{"compound": "indium gallium zinc oxide", "space_group": "R3m", "system": "vanadium replacing zinc, ordered cell, q = +1, 2 unpaired spins, no phonon-electron scattering, n_def = 1e20 cm⁻³, isotropic average", "method": "HSE06 (partly with r²SCAN force constants) + T-matrix and Boltzmann transport", "remark": "the same calculation in r2SCAN missed its lab check on dopants that give free carriers; the defect's scattering is probably a little low; leaves out scattering by the defect's spin or reorientation; the real, disordered material conducts heat much less well", "lattice thermal conductivity at 300 K (free paths limited by boundaries to 20 nm) [W/(m K)]": 5.54, "lattice thermal conductivity at 300 K (free paths limited by boundaries to 100 nm) [W/(m K)]": 9.96, "lattice thermal conductivity at 300 K (free paths limited by boundaries to 1000 nm) [W/(m K)]": 16.8}
{"compound": "4H-SiC", "space_group": "P63mc", "system": "interstitial As, 4H polytype, neutral, 1 unpaired electron, averaged over directions", "method": "HSE06 (partly with r²SCAN force constants) + T-matrix and Boltzmann transport", "remark": "the same calculation in r2SCAN missed its lab check; leaves out scattering by the defect's spin or reorientation; rough, as it's largely extrapolated to long waves; from a small supercell, whose images affect the defect strongly", "lattice thermal conductivity at 300 K (1e21 defects/cm³) [W/(m K)]": 51.4}
{"compound": "α-aluminum oxide", "space_group": "R-3c", "system": "iron replacing aluminum, orientation-averaged, defect charge +1, spin moment 2 μ_B, concentration 1·10²⁰ cm⁻³, neglecting scattering by free electrons and holes", "method": "r²SCAN + T-matrix and Boltzmann transport", "remark": "this method missed its lab check on dopants that give free carriers; leaves out scattering by the defect's spin or reorientation; the change in the bonds probably reaches beyond the atoms calculated", "lattice thermal conductivity at 300 K (with only the defect's mass change) [W/(m K)]": 36.4}
{"compound": "α-gallium(III) oxide", "space_group": "R-3c", "system": "copper replacing gallium, neutral charge state, spin moment 2 μ_B, defect density 1×10²⁰ cm⁻³, orientationally averaged", "method": "r²SCAN + T-matrix and Boltzmann transport", "remark": "this method missed its lab check; leaves out scattering by the defect's spin or reorientation", "lattice thermal conductivity at 300 K (free paths limited by boundaries to 20 nm) [W/(m K)]": 5.91, "lattice thermal conductivity at 300 K (free paths limited by boundaries to 100 nm) [W/(m K)]": 9.19, "lattice thermal conductivity at 300 K (free paths limited by boundaries to 1000 nm) [W/(m K)]": 13.6}
{"compound": "aluminum nitride", "system": "tantalum replacing aluminum, defect charge +1, spin moment 1 μ_B, n_def = 1×10²⁰ cm⁻³, scattering by free carriers excluded, direction-averaged", "method": "PBEsol (partly with r²SCAN force constants) + T-matrix and Boltzmann transport", "remark": "the same calculation in r2SCAN missed its lab check on dopants that give free carriers; leaves out scattering by the defect's spin or reorientation; from a small supercell, whose images affect the defect strongly; the force constants are rough; sensitive to a small gap between the defect's levels", "lattice thermal conductivity at 300 K (with only the defect's mass change) [W/(m K)]": 113}